1. 2H-aluminium nitride, native nitrogen interstitial next to aluminum-site boron, lowest formation energy configuration for each q: HSE06 (remark: not checked against measurements) relaxation volume in charge state -1 with the Fermi level at the valence band maximum 0.5 Å3, relaxation volume in charge state -1 with the Fermi level at the conduction band minimum -6.5 Å3, dΔE_f/dε for (001) in-plane biaxial strain (positive in tension), q = -1, ε_F = 0 at the VBM -140 meV/%, strain derivative of the defect formation energy for uniaxial stress along [100] (tensile strain positive), charge state -1, E_F at the VBM, minimum over defect orientations -96 meV/%, max ∂E_form/∂ε for [100] uniaxial stress, tension positive, maximum taken over orientations, charge state q = -1, ε_F = VBM 43 meV/%
2. sinoite (disilicon dinitride oxide), zinc in an interstitial position, ground-state configuration along the migration path: r2SCAN (remark: not checked against measurements) defect relaxation volume for q = 0 12.9 Å3
3. elemental silicon-I, boron on a lattice site next to arsenic on a lattice site, lowest formation energy configuration for each q: DD-r²SCAN defect relaxation volume for q = 0 -15.3 Å3, rate of change of formation energy with (001) in-plane biaxial tensile strain at charge 0 119 meV/%, strain sensitivity of the defect formation energy under [110] uniaxial tensile stress, signed minimum over orientations (q = 0) 53 meV/%, rate of change of the formation energy with uniaxial-stress tensile strain along [110], q = 0, highest value over orientations 59 meV/%
4. hafnon (hafnium(IV) silicate), hafnium vacancy next to oxygen-site fluorine, lowest formation energy configuration for each q: r2SCAN (remark: not checked against measurements) relaxation volume in charge state -1 with the Fermi level at the valence band maximum 4.3 Å3, relaxation volume in charge state -1 with the Fermi level at the conduction band minimum 0.3 Å3, dΔE_f/dε for (001) in-plane biaxial strain (positive in tension), q = -1, ε_F = 0 at the VBM -20 meV/%, strain derivative of the defect formation energy for uniaxial stress along [100] (tensile strain positive), charge state -1, E_F at the VBM, minimum over defect orientations -69 meV/%, max ∂E_form/∂ε for [100] uniaxial stress, tension positive, maximum taken over orientations, charge state q = -1, ε_F = VBM 50 meV/%
5. monoclinic hafnium(IV) oxide (P2_1/c), oxygen-site selenium, lowest formation energy configuration for each q: HSE06 (remark: not checked against measurements) defect relaxation volume for q = 0 6.7 Å3, rate of change of formation energy with (001) in-plane biaxial tensile strain at charge 0 -353 meV/%, dE_f/dε (uniaxial stress ∥ [100], tensile ε > 0, q = 0) -31 meV/%
6. C16 copper dialuminide, copper-site antimony: PBEsol (remark: not checked against measurements) Ω_rel 20.9 Å3, strain derivative of the formation energy under tensile biaxial strain in the (001) plane -101 meV/%, dE_f/dε (uniaxial stress ∥ [100], tensile ε > 0) -33 meV/%
7. ruthenium monoaluminide (Pm-3m), aluminum-site nickel: r2SCAN defect relaxation volume (216-site supercell) -2.5 Å3, shortest defect–Ru distance 2.55 Å, net atomic charge of the Ni defect atom from Bader analysis 0.06 e
8. cubic yttrium sesquioxide (Ia-3), oxygen vacancy, lowest formation energy configuration for each q: DD-r²SCAN (remark: not checked against measurements) relaxation volume in charge state +1 with the Fermi level at the valence band maximum 0.9 Å3, relaxation volume in charge state +1 with the Fermi level at the conduction band minimum 5.5 Å3